- AlInGa2Sb4 (P-42m): revPBE+D3(BJ) (remark: doubtful: it includes the strain energy of another functional's geometry) enthalpy of mixing ΔH_mix from the P-43m end members Al3InSb4 and InGa3Sb4 2.153 meV per atom
- NiAl7 (I4/mmm), Ga substituting for Al (next to 12 Al), 7.14% Ga: PBEsol a-axis length 3.928 Å, unit-cell parameter c 15.54 Å, mean dopant–neighbour distance over the 12 closest atoms 2.837 Å, volume change per atom 0.159 %